Rb₂KGaBr₄ [P2/m] by r²SCAN+rVV10 => electrons per atom (filled shells, Rb 4p) 6.0, band centre from the valence band top (filled shells, Rb 4p) -9.79 eV, electrons per atom (filled shells, K 3p) 6.0, band centre from the valence band top (filled shells, K 3p) -12.37 eV, electrons per atom (filled shells, Ga 4s) 1.9, band centre from the valence band top (filled shells, Ga 4s) -2.76 eV
C28H32CdO9 [C2] by r²SCAN+rVV10 => electrons per atom (filled shells, O 2p) 4.7, band centre from the valence band top (filled shells, O 2p) -4.77 eV
silver nitrate [R3m] by r2SCAN meta-GGA => electrons per atom (filled shells, Ag 4d) 9.9, band centre from the valence band top (filled shells, Ag 4d) -1.29 eV, electrons per atom (filled shells, N 2p) 1.8, band centre from the valence band top (filled shells, N 2p) -8.54 eV, electrons per atom (filled shells, O 2p) 4.5, band centre from the valence band top (filled shells, O 2p) -4.07 eV
Pb₂MgPuO₆ [P2₁/c] by r²SCAN+U => electrons per atom (filled shells, Pb 6s) 1.8, band centre from the valence band top (filled shells, Pb 6s) -5.75 eV, electrons per atom (filled shells, Pb 6p) 0.9, band centre from the valence band top (filled shells, Pb 6p) -3.33 eV, electrons per atom (filled shells, Pu 6d) 1.7, band centre from the valence band top (filled shells, Pu 6d) -4.61 eV
TiPdPtZn [I-4m2] by r2SCAN meta-GGA => electrons per atom (filled shells, Ti 3d) 2.9, band centre from the Fermi level (filled shells, Ti 3d) -2.70 eV, electrons per atom (filled shells, Pd 4d) 9.3, band centre from the Fermi level (filled shells, Pd 4d) -4.11 eV, electrons per atom (filled shells, Pt 5d) 9.0, band centre from the Fermi level (filled shells, Pt 5d) -4.26 eV
Sc3Pd2Ge4 [C2/m] by r2SCAN meta-GGA => electrons per atom (filled shells, Sc 3d) 1.9, band centre from the Fermi level (filled shells, Sc 3d) -2.03 eV, electrons per atom (filled shells, Pd 4d) 9.3, band centre from the Fermi level (filled shells, Pd 4d) -3.75 eV, electrons per atom (filled shells, Ge 4s) 1.4, band centre from the Fermi level (filled shells, Ge 4s) -9.05 eV
BaSn(BO3)2 [R-3] by r2SCAN meta-GGA => electrons per atom (filled shells, Ba 5p) 5.9, band centre from the valence band top (filled shells, Ba 5p) -10.03 eV, electrons per atom (filled shells, Sn 5s) 0.6, band centre from the valence band top (filled shells, Sn 5s) -7.27 eV, electrons per atom (filled shells, Sn 5p) 1.0, band centre from the valence band top (filled shells, Sn 5p) -4.73 eV
Sc6Sb2P [P-62m] by r2SCAN meta-GGA => electrons per atom (filled shells, P 3p) 4.0, band centre from the Fermi level (filled shells, P 3p) -3.91 eV
RuZnSn4 [I4/mcm] by r2SCAN meta-GGA => electrons per atom (filled shells, Ru 4d) 7.6, band centre from the Fermi level (filled shells, Ru 4d) -2.92 eV, electrons per atom (filled shells, Zn 3d) 10, band centre from the Fermi level (filled shells, Zn 3d) -8.21 eV, electrons per atom (filled shells, Sn 5s) 1.5, band centre from the Fermi level (filled shells, Sn 5s) -7.81 eV
TaMnP [Pnma] by r2SCAN meta-GGA => electrons per atom (filled shells, Ta 5d) 4.3, band centre from the Fermi level (filled shells, Ta 5d) -3.52 eV, electrons per atom (filled shells, Mn 3d) 5.9, band centre from the Fermi level (filled shells, Mn 3d) -2.57 eV, electrons per atom (filled shells, P 3p) 3.7, band centre from the Fermi level (filled shells, P 3p) -5.86 eV
CsK₂CdCl₅ [Immm] by r²SCAN+rVV10 => electrons per atom (filled shells, Cl 3p) 5.8, band centre from the valence band top (filled shells, Cl 3p) -1.06 eV
Gd2YMg3Pd2Au [Amm2] by r2SCAN meta-GGA => electrons per atom (filled shells, Pd 4d) 9.4, band centre from the Fermi level (filled shells, Pd 4d) -3.40 eV, electrons per atom (filled shells, Au 5d) 9.7, band centre from the Fermi level (filled shells, Au 5d) -5.35 eV
C₅H₆ClN₃O [Pnma] by r²SCAN+rVV10 => electrons per atom (filled shells, C 2p) 2.4, band centre from the valence band top (filled shells, C 2p) -4.52 eV, electrons per atom (filled shells, H 1s) 0.7, band centre from the valence band top (filled shells, H 1s) -4.11 eV, electrons per atom (filled shells, O 2p) 4.0, band centre from the valence band top (filled shells, O 2p) -3.67 eV
aluminum vanadate [C2/m] by r2SCAN meta-GGA => electrons per atom (filled shells, Al 3p) 0.6, band centre from the valence band top (filled shells, Al 3p) -3.96 eV, electrons per atom (filled shells, V 3d) 2.9, band centre from the valence band top (filled shells, V 3d) -3.46 eV, electrons per atom (filled shells, O 2p) 4.9, band centre from the valence band top (filled shells, O 2p) -2.52 eV
La₄RhGa [C2/c] by r2SCAN meta-GGA => electrons per atom (filled shells, La 5d) 2.2, band centre from the Fermi level (filled shells, La 5d) -1.45 eV, electrons per atom (filled shells, La 4f) 0.2, band centre from the Fermi level (filled shells, La 4f) -1.35 eV, electrons per atom (filled shells, Rh 4d) 8.2, band centre from the Fermi level (filled shells, Rh 4d) -2.74 eV
Pd₂MnSn [Fm3̄m] by r2SCAN meta-GGA => electrons per atom (filled shells, Pd 4d) 9.4, band centre from the Fermi level (filled shells, Pd 4d) -3.50 eV, electrons per atom (filled shells, Mn 3d) 5.4, band centre from the Fermi level (filled shells, Mn 3d) -3.46 eV, electrons per atom (filled shells, Sn 5s) 1.4, band centre from the Fermi level (filled shells, Sn 5s) -8.40 eV